Compound & Case & Theory & Remark & Result \\
\hline
O on N's site with added H near the interface of Si3N4 on the polar faces of Al0.25Ga0.75N & 4.1 Å into the Al0.25Ga0.75N from interface 1, the metal face, (0001), of Al0.25Ga0.75N against Si3N4 & HISS & one site in one model; the passivant doesn't stay bonded at the defect; not checked against measurements & binding energy (positive if bound) relative to a free H atom (charge 0 before and after) 2.46 eV; binding energy (positive if bound) relative to a free H atom (Fermi level at the CBM of Al0.25Ga0.75N) 2.19 eV \\
interfacial N dangling bond backed by three Ga, with H added, in Si$_{3}$N$_{4}$ on the polar faces of GaN & in the GaN, 1.1 Å away from interface 2 with Si$_{3}$N$_{4}$, nitrogen face (000-1) & HISS & one site in one model; a lower structure may be missing; not checked against measurements & binding energy (positive if bound) relative to a free H atom (charge 0 before and after) 4.93 eV; binding energy (positive if bound) relative to a free H atom (Fermi level at the VBM of GaN) 4.93 eV; binding energy (positive if bound) relative to a free H atom (Fermi level at mid-gap of GaN) 4.72 eV; binding energy (positive if bound) relative to a free H atom (Fermi level at the CBM of GaN) 2.69 eV \\